Simulation summary

Calculations on arsenic on the oxygen site in baddeleyite-type HfO2 (charge 0, spin 1/2, on the O site with 3 Hf at a mean 2.08 Å, about C1 symmetry, nucleus: O with 3 Hf at 2.02 to 2.27 Å, 2.64 Å from the atom with the most spin) with HSE06 (remark: this charge is never the stable one) yield an atomic p spin population ρp (PAW sphere) of 0.054 electrons.
Calculations on iron on the silicon site in β-Si3N4 (space group P63/m) (charge 0, spin 2, about Cs symmetry, nucleus: N with 2 Si at 1.70 to 1.71 Å and 1 Fe at 1.86 Å, 1.86 Å from the atom with the most spin, mean of 2 alike) with HSE06 (remark: the ground state is unsure) yield an atomic p spin population ρp (PAW sphere) of 0.078 electrons.
With HSE06, we obtain for beryllium on the silicon site in α-quartz SiO2 (space group P3221) (charge -1, spin 1/2, about C1 symmetry, nucleus: O with 2 Si at 1.61 to 1.63 Å, 4.8 Å from the atom with the most spin) an atomic p spin population ρp (PAW sphere) of 0.018 electrons.
With HSE06, we obtain for C on Al's site next to a vacancy of Al in alpha-Al2O3 (space group R-3c) (charge +3, spin 5/2, about C1 symmetry, nucleus: O with 4 Al at 1.86 to 2.08 Å, 2.43 Å from the atom with the most spin) an atomic p spin population ρp (PAW sphere) of 0.149 electrons.